Computed values

With PBEsol, we obtain for Si-site Ga (Ga<sub>Si</sub>) (site 1 of 4) in TiSi<sub>2</sub>C<sub>3</sub> (Cm) (1 in 16) a net spin magnetic moment per cell of 1 μ_B and a max. atomic spin moment m<sub>s</sub> of 0.218 μ_B.
Calculations on Co-site Ga (Ga<sub>Co</sub>) in NaH<sub>3</sub>Co<sub>2</sub>Mo<sub>2</sub>O<sub>10</sub> (C2/m) (1 in 4) with optPBE-vdW (remark: doubtful: the moment doesn't fit the electron count, so bands are partly filled on this k-mesh) yield a net spin magnetic moment per cell of 2.763 μ_B and a max. atomic spin moment m<sub>s</sub> of 2.399 μ_B.